W substituting for Al at the Σ3 (112)[1-10] symmetric tilt grain boundary in L12 Al3Sc, 1.22 solute atoms per nm² by DFT (r2SCAN) → nearest-neighbour W–Al spacing (minimum) 2.63 Å, nearest-neighbour W–Sc spacing (minimum) 3.00 Å, QTAIM (Bader) atomic charge of the W solute -2.42 e, normal expansion relative to the clean grain boundary 0.03 Å
hydrogen interstitial near the heterointerface of an amorphous ZrO2 film on amorphous Al2O3, d = 1.6 Å from interface 2 into a-ZrO2, bonding: 1 O (q = +1), 2 Zr (q = -1) by TASK (remark: one site in one model; the H stays a proton, with its electrons on the stack's own atoms; its depth differs with its charge; the same calculation in HSE06 missed its lab check) → effective electron correlation energy, U_eff, of the defect in charge state 0 -2.96 eV
gaseous SnOI2, name: diiodooxotin by G0W0@ωB97X-D3(BJ)//ωB97X-D3(BJ) → binding energy of occupied level 1, counted from the highest, with levels of like energy grouped 9.8 eV
a shorted capacitor of tetragonal (P4mm) PbZr0.5Ti0.5O3 (001) between O-ended RuO2(101) electrodes, 11 cation planes thick, ending in (Zr,Ti)O2, ordered alloy, rutile RuO2 strained to fit the film, abrupt single-domain model by TASK on r2SCAN+rVV10 geometries (remark: the same calculation in r2SCAN+rVV10 missed its lab check; the electrode is strained by up to 5.5%; an electrode reconstructed; sensitive to spin; includes any change in the interface's bonding) → change in electron Schottky barrier height on polarization reversal (P away from minus toward the electrode) 1.38 eV
HCl/In2O3(111) (bixbyite phase, coverage 6.8 nm⁻², clean starting surface), A = 1.78 nm² per surface cell by r2SCAN+rVV10 (remark: a rebuilt layer, which a real surface needn't reach) → mean H-O bond length for added hydrogen bonded to 1 O 0.981 Å
bare w-ZnO(10-10), F atom (in ClF2; bonded to Cl) of reacted ClF3 (split into ClF2 (on O and Zn) and F (on Zn)), at a coverage of 0.75/nm² by r2SCAN ΔSCF on r2SCAN+rVV10 geometries (remark: not checked against measurements; other products may be lower; less sure, as electrons probably drifted into a level that the hole pulls down) → F 1s BE shift from the 3-atom average of F bonded to Cl in gas-phase ClF3 -2.86 eV, core-hole screening (final-state) term of the F 1s shift relative to F bonded to Cl in gaseous ClF3, a 3-atom average -2.50 eV
H-passivated Si(001)-2×1, reaction GeH3SiH3(g) + H* → GeH3* + SiH4(g) (exchange with a surface group; the molecule's Ge atom gives one of its own H atoms to the leaving group, and takes the surface's) at a surface Ge atom next to Si, lateral cell size 2.36 nm² by HSE06-D3(BJ)//r2SCAN+rVV10 (remark: its k-points omit Γ, so the gap may be too wide) → calculated pre-reaction bandgap of the thin slab with surface states included 2.42 eV, E_HOMO (slab, vs. vacuum, before reaction) -5.61 eV, energy of the slab's lowest unoccupied state relative to the vacuum level before reaction -3.20 eV, calculated thin-slab band gap including surface states after the reaction and removal of any gaseous product 2.42 eV, highest occupied orbital energy E_HOMO of the reacted slab (vacuum level at zero, any gaseous product desorbed) -5.62 eV, E_LUMO of the reacted slab vs. vacuum (any gas-phase product removed) -3.20 eV
YAl3N4 (Cm), Pt on Al's site, an ordered alloy, on the 2a site with 4 N neighbours at a mean 1.95 Å by DD-RSH-CAM → ZPL energy for hole capture by the -1 charge state 2.24 eV, Franck–Condon shift for hole capture at charge -1 0.65 eV, mean phonon energy of the q → q + 1 hole-capture transition with q = -1 59 meV, crossing-point barrier for nonradiative multiphonon hole capture by the center in charge state -1 0.98 eV, emission peak energy for radiative hole capture in charge state -1 1.59 eV, PL band width W(300 K) for hole capture by the -1 state 0.51 eV